## ZnSn3O4 [#99]
DFT-LDA results
calculated lowest direct band-gap energy E_dir: 1.665 eV

## Pb4SnSe4Te [#160], (0001) biaxial strain, ε = -1.5%
DFT-LDA results
strain-induced change in total energy: 3.100 meV atom⁻¹
mean biaxial stress (tension positive): -1.181 GPa

## InGaNSb [#25]
MACE-MPA-0 (machine-learned potential) results
remark: doubtful: it relaxed to a cell whose proportions differ from the given one's by over 8%
lowest zone-centre optic mode frequency (negative when imaginary): 68.72 cm⁻¹

## ordered SnS0.5Se0.5 [#166], in the unit cell of Ge2SSe
GGA-PBEsol results
calculated band gap Eg: 0.00 eV